First-principles data

Task: estimate the r2SCAN+rVV10 result for a (001) slab of As4 Ba3 Bi1 in Immm, orthorhombic.
Answer: work function 2.21 eV

Task: estimate the r2SCAN result for a (114) slab of Si4 Ti3 in Cmcm, orthorhombic.
Answer: work function 4.28 eV

Task: estimate the r2SCAN+rVV10 result for a (10-12) slab of Sb1 Sc2 Te1 in P6₃/mmc, hexagonal.
Answer: work function 2.98 eV

Q: What does r2SCAN give for a (103) slab of Ba1 Pt2 S3 in P4₁2₁2, tetragonal?
A: The work function is 4.61 eV.

Task: estimate the r2SCAN result for a (31-3) slab of In1 Pt1 in C2/m, monoclinic.
Answer: work function 4.58 eV

Task: estimate the r2SCAN result for the (110) surface of Na2Au in I4/mcm.
Answer: work function 2.61 eV

Q: What does r2SCAN+rVV10 give for a (110) slab of Ag1 Cu1 Ge2 Li4 in I-42d, tetragonal?
A: The work function is 4.05 eV.

Q: What does r2SCAN give for a (111) slab of Ga1 Ni6 Ta1 in P4/mmm, tetragonal (spin-unpolarized)?
A: The work function is 4.72 eV.

Q: What does PBEsol give for a (010) slab of Co1 Er6 Te2 in Amm2, orthorhombic (spin-unpolarized)?
A: The work function is 3.14 eV.

Task: estimate the r2SCAN+rVV10 result for a (001) slab of As2 Ba1 Cu1 in Cmcm, orthorhombic.
Answer: work function 3.60 eV

Task: estimate the r2SCAN result for the (10-12) surface of Ti2GaO in P63/mmc.
Answer: work function 3.55 eV

Q: What does r2SCAN give for the (01-18) surface of HfTi2C2 in R-3m?
A: The work function is 3.51 eV.

Q: What does r2SCAN give for a (001) slab of K2NiF4-type Ba₂RuO₄ in I4/mmm, tetragonal?
A: The work function is 1.75 eV.

Q: What does r2SCAN give for a (20-21) slab of Cu4 Ge2 Zr3 in P-62m, hexagonal?
A: The work function is 4.01 eV.

Task: estimate the r2SCAN result for the (111) surface of Ru3Ge7 in Im-3m.
Answer: work function 4.60 eV

Q: What does r2SCAN give for a (103) slab of As1 La1 Ni2 Sb1 in P4/nmm, tetragonal (spin-unpolarized)?
A: The work function is 3.99 eV.

Q: What does LDA give for the (10-12) surface of ZnTi4N3 in P63/mmc?
A: The work function is 3.50 eV.

Q: What does r2SCAN give for the (105) surface of FeRh5Al4 in P4/mmm?
A: The work function is 4.87 eV.

Q: What does r2SCAN give for the (101) surface of Ti4BN3 in C2/m?
A: The work function is 3.37 eV.

Q: What does r2SCAN give for a (103) slab of Ca7 Ge3 N2 in I4/mmm, tetragonal?
A: The work function is 2.46 eV.

In the lab, EuO (Fm-3m) shows a work function of 1.8 eV.
Q: What does r2SCAN+rVV10 give for a (110) slab of EuO (europium monoxide) in Fm-3m, cubic?
A: The work function is 2.15 eV.

Q: What does r2SCAN give for a (110) slab of In2 N1 Y6 in Fm-3m, cubic?
A: The work function is 3.18 eV.

Q: What does r2SCAN give for the (201) surface of B20 CoGe in P213 (no spin)?
A: The work function is 4.71 eV.

Task: estimate the r2SCAN result for a (001) slab of Mg1 N5 Ti4 in I4/m, tetragonal.
Answer: work function 2.68 eV

Task: estimate the PBEsol result for the (01-18) surface of Hf4C3N in R-3m.
Answer: work function 3.43 eV

Q: What does r2SCAN give for a (102) slab of D0a Cu₃Al?
A: The work function is 4.77 eV.

Q: What does r2SCAN+rVV10 give for a (10-11) slab of Be2 Th1 in P6/mmm, hexagonal?
A: The work function is 2.83 eV.

Q: What does r2SCAN give for the (100) surface of CePtBi in F-43m?
A: The work function is 3.78 eV.

Task: estimate the r2SCAN result for a (201) slab of Ir1 Nd3 Si2 in Pnma, orthorhombic.
Answer: work function 3.17 eV

Task: estimate the r2SCAN result for the (100) surface of BaGa3Sn in I4mm.
Answer: work function 3.64 eV

Q: What does r2SCAN give for a (112) slab of Ag7 Mg1 Zn4 in Cmmm, orthorhombic?
A: The work function is 4.31 eV.

Task: estimate the r2SCAN result for a (001) slab of B1 N2 Ti4 in Cmcm, orthorhombic.
Answer: work function 3.90 eV